DFT results

crystal, space group, case, functional, result
LiCdAl₃As₄, "P4̄3m, no. 215", -, r2SCAN, volume 22.2 Å³ per atom
YCr₄C₄, "I4/m, no. 87", -, r2SCAN, volume 10.8 Å³ per atom
MgMnAl₂, "P4/nmm, no. 129", (001)-oriented surface, r2SCAN, electron work function 3.86 eV
Nb₄IrB₄, "Immm, no. 71", -, r2SCAN, bulk modulus B 279 GPa
CaSc₂O₃F, "Cmcm, no. 63", -, PBEsol, net magnetic moment μ 0.00 Bohr magnetons per atom
NiMo2O7, P-1, -, r2SCAN+U+rVV10, volume 11.9 Å³ per atom
NiAsP, "Cc, no. 9", -, r2SCAN, bulk modulus B 102 GPa
NaTi₅O₄, "P6₃mc, no. 186", -, r2SCAN+rVV10, net magnetic moment μ 0.00 Bohr magnetons per atom
Ti3Re2AlB4, P63/mmc, (10-14) surface, r2SCAN, specific surface energy 2.73 J/m2
Sr4Pd, Cmmm, -, r2SCAN+rVV10, rigidity modulus 8 GPa; E-modulus 21 GPa
CsSH, "Pnna, no. 52", -, HSE06, volume 27.0 Å³ per atom
NaSc2Ti4Nb4N11, P-3m1, -, r2SCAN, ΔE vs. competing phases 33 meV per atom; density of states at the Fermi energy 0.11 per eV per atom